## the reaction CH3CHC(C)O* → CH2CHC(C)O* + H* on Mo(321)
harmonic transition-state theory on r2SCAN+rVV10//rev-vdW-DF2 results
remark: the same calculation in rev-vdW-DF2 missed its lab check on barriers
log10 of the forward rate constant in s⁻¹ (200 °C): 10.3
log10 of the forward rate constant in s⁻¹ (300 °C): 10.8
log10 of the forward rate constant in s⁻¹ (400 °C): 11.1
log10 of the backward rate constant in s⁻¹ (300 °C, per site at unit coverages): 2.3

## reaction PhEt* + O* → cyclo[C(CHCH3)CHCHCHCHCH]* + OH* on Ru(10-11), PhEt: ethylbenzene
harmonic transition-state theory on rev-vdW-DF2 results
remark: this method missed its lab check on barriers
log10 of the forward rate constant in s⁻¹ (200 °C, per site at unit coverages): 0.7
log10 of the forward rate constant in s⁻¹ (300 °C, per site at unit coverages): 2.9
log10 of the forward rate constant in s⁻¹ (400 °C, per site at unit coverages): 4.5
log10 of the backward rate constant in s⁻¹ (300 °C, per site at unit coverages): 2.5